Simulation summary

Hf (P6₃/mmc, no. 194), lithium interstitial by DFT-r2SCAN (remark: not checked against measurements) → solution energy of Li relative to bulk Li 2.86 eV
IrAl (Pm-3m, no. 221), aluminum-site niobium by PBEsol on r²SCAN geometries (remark: not checked against measurements; may not be converged with the cell's size) → heat of solution of niobium (references: bulk Nb and bulk Al) 2.19 eV